- orthorhombic Nb3ZnN (Cmcm, no. 63): r2SCAN mean interband ε2 from 800 to 2500 nm 38
- monoclinic Sc6Ge2SbS3 (C2/m, no. 12): r2SCAN mean interband ε2 from 800 to 2500 nm 11
- Sc6SnP2S3 (C2/m): r2SCAN mean interband ε2 from 800 to 2500 nm 13
- tetragonal Hf2PdGa2 (P4/mbm, no. 127): r2SCAN mean interband ε2 from 800 to 2500 nm 23
- hexagonal TiWP (P-62m, no. 189): r2SCAN mean interband ε2 from 800 to 2500 nm 29
- trigonal Ni2PtSb6 (P-31m, no. 162): r2SCAN mean interband ε2 from 800 to 2500 nm 35
- rhombohedral Sc2Hf3Zn2 (R3m, no. 160): r2SCAN mean interband ε2 from 800 to 2500 nm 37
- monoclinic Zr4SiTe5 (C2/m, no. 12): r2SCAN+rVV10 mean interband ε2 from 800 to 2500 nm 14
- tetragonal RuZn3 (I4/mmm, no. 139): r2SCAN mean interband ε2 from 800 to 2500 nm 18
- monoclinic Mg4Pt2Ag3 (C2/m, no. 12): r2SCAN mean interband ε2 from 800 to 2500 nm 41
- Hf4TlInC2 (P-6m2): r2SCAN mean interband ε2 from 800 to 2500 nm 21
- tetragonal ScFeRu2C (P4/mmm, no. 123): r2SCAN mean interband ε2 from 800 to 2500 nm 30
- NiPtCu (I4mm): r2SCAN mean interband ε2 from 800 to 2500 nm 45
- hexagonal Hf3Zr3ZnSb2 (P-62m, no. 189): r2SCAN mean interband ε2 from 800 to 2500 nm 27
- hexagonal Hf3Zr3GaBi2 (P-62m, no. 189): r2SCAN mean interband ε2 from 800 to 2500 nm 33
- tetragonal Y2Pt9Ge (P4/mmm, no. 123): r2SCAN mean interband ε2 from 800 to 2500 nm 34
- trigonal CaPd3Cu8 (P3m1, no. 156): r2SCAN mean interband ε2 from 800 to 2500 nm 37
- YPdGe2 (R-3m): r2SCAN mean interband ε2 from 800 to 2500 nm 22
- hexagonal V4GaSiC2 (P-6m2, no. 187): r2SCAN mean interband ε2 from 800 to 2500 nm 34
- tetragonal Ti2Ni2PtCuAl2 (P-4m2, no. 115): r2SCAN mean interband ε2 from 800 to 2500 nm 32
- tetragonal Hf3Mn2Zn (P4/mmm, no. 123): r2SCAN mean interband ε2 from 800 to 2500 nm 32
- orthorhombic Pd8GaSn2 (Immm, no. 71): r2SCAN mean interband ε2 from 800 to 2500 nm 29
- hexagonal BaRhCu (P-6m2, no. 187): r2SCAN mean interband ε2 from 800 to 2500 nm 22
- orthorhombic La2ZnAl3 (Fmmm, no. 69): r2SCAN mean interband ε2 from 800 to 2500 nm 23
- hexagonal Ni5Pt (P-62m, no. 189): r2SCAN mean interband ε2 from 800 to 2500 nm 44
- orthorhombic Ti6CrIr5 (Cmmm, no. 65): r2SCAN mean interband ε2 from 800 to 2500 nm 30
- rhombohedral HfPtGa6 (R-3m, no. 166): r2SCAN mean interband ε2 from 800 to 2500 nm 30
- hexagonal Hf4AlSnN2 (P-6m2, no. 187): r2SCAN mean interband ε2 from 800 to 2500 nm 31
- tetragonal YRu4P3 (P4/mmm, no. 123): r2SCAN mean interband ε2 from 800 to 2500 nm 32
- SrAu9Al3 (C2/m): r2SCAN mean interband ε2 from 800 to 2500 nm 58
- orthorhombic ZrIrCu (Cmcm, no. 63): r2SCAN mean interband ε2 from 800 to 2500 nm 36
- monoclinic Ba2GaSn2 (C2/m, no. 12): r2SCAN mean interband ε2 from 800 to 2500 nm 17